DFT results

crystal; system; method; remark; solute-induced increase in specific grain boundary resistance [fΩ m²]; resistance-area product [fΩ m²]; mean electron reflection probability [%]; Landauer conductance per unit area [×10¹⁵ S/m²]
Cu at the Σ5 symmetric tilt GB in bcc W with boundary plane (210) and tilt axis [001]; solute in place of W, solute density per area 1.11 nm⁻²; r²SCAN + Landauer transport; "this method missed its lab check on pure metals' clean boundaries; may not be converged"; 0.020; 1.44; 55.1; 0.3828
F-doped Σ27 (115)[1-10] symmetric tilt grain boundary in fcc Cu; solute in place of Cu, solute density per area 1.0 nm⁻²; r²SCAN + Landauer transport; "this method missed its lab check on pure metals' clean boundaries; may depend on the cell's size; may not be converged; the boundary changed form in its last relaxation"; 0.086; 0.208; 19.0; 0.9151
Ta solute at the fcc Ir Σ5 (001) twist boundary; solute in place of Ir, solute density per area 1.35 nm⁻²; LAK + Landauer transport; "the same calculation in r2SCAN missed its lab check on pure metals' clean boundaries; may not be converged"; 0.076; 0.699; 58.2; 0.8324
bcc-Mo Σ17(530)[001] STGB (solute: Ta); solute in place of Mo, solute density per area 3.46 nm⁻²; r²SCAN + Landauer transport; "this method missed its lab check on pure metals' clean boundaries; may not be converged"; 0.074; 0.934; 52.8; 0.5655